{"formula": "Nb2V4MoMn", "sg": "Cmmm, #65", "xc": "AM05", "remark": "doubtful: it includes the strain energy of another functional's geometry", "energy of mixing ΔE_mix (reference states: Nb6MoMn and V6MoMn, both in space group Cmmm) [meV/atom]": 45.30}